Computed values

Crystal & Symmetry & Case & Theory & Remark & Result \\
\hline
Li2SiF6 & P321 & on the lattice of Li2GeF6 & DFT-PBEsol & - & effective mass of electrons 0.66 m_0 \\
LaY5Sc2O12 & P1 & at 9 GPa & DFT-r2SCAN & - & lowest photon energy hν with α ≥ 10 μm⁻¹ 5.541 eV; spectral reflectance at 589 nm 11.58 %; refractive index at 589 nm 2.032; optical extinction coefficient at a wavelength of 589 nm 0.000; refractive index at 193 nm 2.738; optical extinction coefficient at a wavelength of 193 nm 0.687 \\
IrCu$_{5}$ & P4/mmm, no. 123 & - & r2SCAN+SOC & - & formation enthalpy 0.1 eV atom⁻¹ \\
HfZrNb$_{2}$N$_{4}$ & P3m1, no. 156 & - & HSE06+D3(BJ) & - & computed band gap 0.0 eV \\
SiC2N4 & Pn-3m & +1% biaxial strain in the (001) plane & CHGNet 0.3.0 (machine-learned potential) & - & cell volume per atom 21 Å3/atom \\
Hf$_{2}$GaC & R3m, no. 160 & - & AM05 & doubtful: the average over energy may be far from the value at the Fermi level itself, and can even change the other way & electronic density of states near the Fermi level (within about 0.2 eV) 0.275 states/eV per atom \\
Na$_{2}$ScTiO$_{4}$ & P2/m, no. 10 & - & DFT-r2SCAN & doubtful: the cells may be in different spin or electronic states, so their differences needn't come from the stated change & electronic density of states near the Fermi level (within about 0.2 eV) 0.252 states/eV per atom \\
Y$_{3}$GeC & Pm$\bar{3}$m, no. 221 & - & PET-OMat-S (machine-learned potential) & without LO-TO splitting & highest phonon wavenumber at q = 0 (without LO–TO splitting) 432 cm-1 \\